Calculated properties

Compound, Symmetry, System, Functional, Remark, Result
Lu₂ScAlO₆, R3, "Zr at the Sc position, sublattice concentration 1/4", DFT-r2SCAN, -, net magnetic moment of the simulation cell (spin only) 1 μ_B; highest spin magnetic moment among all atomic sites 0.169 μ_B
K3YB2O6, Pnnm, "P substituting for O (site 2 of 2), 1 in 24", DFT (LDA), -, net magnetic moment of the simulation cell (spin only) 1 μ_B; highest spin magnetic moment among all atomic sites 0.737 μ_B
Ba₂LaTaO₆, R3̄, "Ca at the Ta position, sublattice concentration 1/4", PBEsol+SOC, "doubtful: the moment doesn't fit the electron count, so bands are partly filled on this k-mesh", net magnetic moment of the simulation cell (spin only) 2.872 μ_B; highest spin magnetic moment among all atomic sites 0.327 μ_B; largest absolute orbital contribution to an atom's magnetic moment 0.012 μ_B
K₃InBr₄, I4/mmm, "neutral Br vacancy (next to 1 In and 5 K), calculated in a cell of 32 atoms", r2SCAN+D3(BJ)-ATM, -, net magnetic moment of the simulation cell (spin only) 1 μ_B; highest spin magnetic moment among all atomic sites 0.259 μ_B
In₄Al₃AsSb₆, Cm, "neutral As self-interstitial, calculated in a cell of 42 atoms", DFT-PBEsol, doubtful, net magnetic moment of the simulation cell (spin only) 0.229 μ_B; highest spin magnetic moment among all atomic sites 0.028 μ_B
Ba₂In₂O₅ (barium indate), C2/m, "K at the Ba position, dopant: K, 12.5%", DFT-r2SCAN, -, net magnetic moment of the simulation cell (spin only) 1 μ_B; highest spin magnetic moment among all atomic sites 0.589 μ_B
TiGeO₄, I4₁md, "neutral Ge vacancy, calculated in a cell of 48 atoms", r2SCAN-L, "doubtful: the moment doesn't fit the electron count, so bands are partly filled on this k-mesh", net magnetic moment of the simulation cell (spin only) 2.889 μ_B; highest spin magnetic moment among all atomic sites 0.659 μ_B
ZnSiO₃ (zinc metasilicate), Ibam, "Sb at the Si position, sublattice concentration 1/12", v2-sregTM, -, net magnetic moment of the simulation cell (spin only) 1.001 μ_B; highest spin magnetic moment among all atomic sites 0.198 μ_B